Computed values

r2SCAN run on tetragonal Sr2Pd4GeP3 in P-4m2 finished: absorption cross section per particle volume (C_abs/V) for a small sphere immersed in water, 400 to 700 nm = 35 μm²/μm³, absorption cross section per particle volume (C_abs/V) for a small sphere immersed in water, 700 to 1350 nm = 6.2 μm²/μm³
r2SCAN+rVV10 run on rhombohedral Ca2NiIr in R3m finished: resistivity–mean free path product along the worst axis = 53.2 ×10⁻¹⁶ Ω m²
HSE06 run on Fr2RbYBr6 in Fm-3m finished: computed E_g^dir = 5.27 eV, computed band gap with SOC = 5.17 eV, computed minimum direct band gap with spin-orbit coupling = 5.17 eV
r2SCAN run on SrCaGa4 in Imm2 finished: size of the Ca NMR quadrupolar coupling C_Q = 0.789 MHz, highest Ca NQR frequency = 0.169 MHz
r2SCAN+rVV10 run on orthorhombic AcAsS3 in Pna21 finished: E_f = -1.40 eV/atom
r2SCAN+U shifted to the HSE06 gap run on monoclinic MnPdO4 in P21/c finished: n (λ = 589 nm, E at 46° to a) = 3.46, n (λ = 589 nm, E at 58° to c) = 3.62, n (λ = 589 nm, E at 44° to c) = 3.77
r2SCAN run on monoclinic NiPt5 in C2/m finished: DOS(E_F) = 0.90 per eV per atom
r2SCAN run on Pd3AgSb8 in R-3 finished: D(E_F) with spin-orbit interaction = 0.35 per eV per atom
r2SCAN shifted to the HSE06 gap run on rhombohedral Sc2O3 in R-3 finished: direct absorption edge (α = 1 μm⁻¹) = 5.98 eV, computed absorption onset energy minus bandgap = 0.06 eV, direct absorption edge (α = 10 μm⁻¹) = 6.25 eV, optical absorption coefficient for vertical transitions at a wavelength of 589 nm = 0.00 per μm, limiting efficiency of a 0.5-micrometre-thick solar cell based on the direct absorption spectrum = 0.0 %
r2SCAN+rVV10 run on monoclinic K3PaGe2Se6 in C2/m finished: V/N = 27.9 Å³/atom
r2SCAN run on type-I clathrate K4Si23 finished: modulus of rigidity = 60.0 GPa, E-modulus = 144 GPa, Poisson's ratio ν = 0.20, density = 2.44 g/cm^3, inverse volume compressibility = 80.4 GPa, A^U = 0.05 [measured: density = 2.439 g/cm³ (single crystal, X-ray), bulk modulus = 86 GPa (clathrate, 298 K, XRD)]
r2SCAN+U run on monoclinic Fe2TiO4 in C2/c finished: density = 4.74 g/cm^3 [measured: Fe2TiO4 (ulvöspinel, Fd-3m): density = 4.78 g/cm³]